Computed values

| Compound | System | Theory | Remark | Nearest-neighbor distance of Cd [Å] |
|---|---|---|---|---|
| one Cd atom dissolved in the fluorosilicate dielectric (SiOF) with 7% F | charge state q = +2, lowest-energy site per supercell, averaged over supercells | r²SCAN | this method missed its lab check; the glass is a bond-switching model | 2.23 |